Simulation summary

tetragonal Pd4MoW [P4/mmm]
functional: DFT (r2SCAN)
DOS at E_F with SOC: 0.77 per eV per atom

trigonal RuFeSrO6 [P312]
functional: hybrid DFT (HSE06)
calculated band-gap energy: 1.67 eV